First-principles data

compound	theory	largest atomic moment [μB]	magnetisation [T]	lead of parallel spins over the best other order [meV per magnetic atom]
marcasite NaO2	r²SCANh	0.31	0.00	-9